With r2SCAN meta-GGA, we obtain for PdSb2Zr (space group P4/nmm) (remark: metallic, and in good metals electrons carry most of the heat) a ratio of bulk modulus to shear modulus of 2.68, a speed of sound (longitudinal) of 4.29 km s⁻¹, a transverse sound velocity of 2.14 km s⁻¹, an average acoustic velocity of 2.40 km s⁻¹, a Θ_D of 258 K and a minimum lattice contribution to the thermal conductivity of 0.62 W m-1 K-1. With r2SCAN meta-GGA, we obtain for ZrPdP (space group P-62m) a ρλ along the worst axis of 19.1 ×10⁻¹⁶ Ω m². Calculations on AuPdSr2 (space group P21/m) with r2SCAN meta-GGA yield an electron occupation of the 4d subshell per palladium atom of 9.7, a mean energy of the filled palladium 4d states measured from the Fermi level of -2.52 eV, an electron occupation of the 5d subshell per gold atom of 9.8 and a mean energy of the filled gold 5d states measured from the Fermi level of -4.79 eV. Calculations on Ba4Co2MoNbO12 (space group Cmmm) with r2SCAN+U yield an atomic volume of 13.3 Å^3/atom.